First-principles data

- IrScSi (Pnma): HSE06+SOC relaxation-time-normalized electrical conductivity of the undoped crystal at 300 K 24 ×10¹⁸ per Ω m s, relaxation-time-normalized electrical conductivity of the undoped crystal at 600 K 28 ×10¹⁸ per Ω m s, relaxation-time-normalized electrical conductivity of the undoped crystal at 900 K 33 ×10¹⁸ per Ω m s
- BiCr2SbO8 (Cmmm): r2SCAN+U and HSE06 maximum polar-mode LO frequency ω$_{LO}$ 731 cm-1
- BaN$_{6}$ (P2$_{1}$/m), CB electrons: HSE06+SOC Seebeck coefficient at 900 K and a carrier concentration of 1e+18 cm⁻³ -675 μV/K, Seebeck coefficient at 900 K and a carrier concentration of 1e+19 cm⁻³ -477 μV/K, Seebeck coefficient at 900 K and a carrier concentration of 1e+20 cm⁻³ -281 μV/K, Seebeck coefficient at 900 K and a carrier concentration of 1e+21 cm⁻³ -115 μV/K
- Sn$_{4}$RuLi (I4/mcm): r²SCAN phonon energy at which the cumulative resistivity at 77 K reaches 50% of its total 12 meV
- kieserite (MgSO$_{4}$·H$_{2}$O), CB electrons: HSE06+SOC peak τ-scaled power factor σS²/τ at 300 K 3.0 ×10¹⁰ W/(m K² s), peak τ-scaled power factor σS²/τ at 600 K 8.3 ×10¹⁰ W/(m K² s), peak τ-scaled power factor σS²/τ at 900 K 15 ×10¹⁰ W/(m K² s)
- stannite ZnCu$_{2}$GeS$_{4}$: r²SCAN thermal expansion contribution to the band gap temperature coefficient at 300 K -0.11 meV/K, zero-point lattice expansion (ZPLE) contribution to the band gap ZPR -28 meV, lattice-expansion term of the band-gap renormalisation at 300 K -46 meV
- W$_{3}$Ba$_{2}$O$_{10}$ (C2/m): r2SCAN+U formation energy -2.61 eV per atom
- K6CdTe4 (P63mc): r2SCAN+rVV10 K root mean square displacement (1D RMSD) at 298 K 0.187 angstrom, Cd root mean square displacement (1D RMSD) at 298 K 0.150 angstrom, Te root mean square displacement (1D RMSD) at 298 K 0.157 angstrom
- NbZrO$_{4}$ (I4$_{1}$md): PBEsol+U position of the strongest infrared absorption band 455 cm-1, intensity of the strongest infrared line 3688 km/mol, combined IR intensity of all vibrational modes 9871 km/mol, maximum polar-mode LO frequency ω$_{LO}$ 763 cm-1
- wurtz-stannite MgCu$_{2}$SiS$_{4}$: r²SCAN slope of the CB edge energy vs. temperature at T = 300 K in a fixed cell -0.31 meV/K, zero-point shift ΔE$_{CBM}$ excluding lattice expansion -74 meV, conduction band edge shift at 300 K (fixed lattice) -131 meV
- ErSF (P4/nmm), at a temperature of 600 K: r²SCAN κ$_{L}$ 2.5 W/(m·K), phonon thermal conductivity of the isotopically pure crystal 2.5 W/(m·K), κ$_{ph}$ with boundary scattering for 100 nm grains 2.1 W/(m·K), lattice thermal diffusivity α$_{L}$ 0.95 mm²/s, volumetric heat capacity at constant volume 2.58 MJ/(m³ K), heat-capacity-weighted anharmonic phonon linewidth as a percentage of frequency 5.8
- weberite-type Ag$_{2}$Te$_{2}$O$_{7}$: r²SCAN (remark: has imaginary modes; without LO-TO splitting) ω$_{max}$(Γ) 776 cm-1
- Zn$_{2}$Cd$_{2}$Te$_{3}$Se (C2), CB electrons: HSE06+SOC Seebeck coefficient at 900 K and a carrier concentration of 1e+18 cm⁻³ -365 μV/K, Seebeck coefficient at 900 K and a carrier concentration of 1e+19 cm⁻³ -182 μV/K, Seebeck coefficient at 900 K and a carrier concentration of 1e+20 cm⁻³ -67 μV/K
- AgHg2AlSe4 (I-42m): r2SCAN+rVV10 and r2SCAN (remark: signs depend on the cell's orientation) piezoelectric modulus d$_{14}$ -32.2 pC/N, piezoelectric modulus d$_{36}$ -12.3 pC/N
- WBa$_{2}$O$_{3}$F$_{4}$ (Cc): r²SCAN elastic constant C$_{46}$ 2.3 GPa
- MgLiPO$_{4}$ (Pnma): r²SCAN Froehlich coupling parameter of the electron polaron 2.39, E$_{b}$ (electron polaron) 196 meV, polaron-renormalized electron effective mass 0.83 m_0, hole Fröhlich coupling constant 5.89, mean polar LO phonon energy 79 meV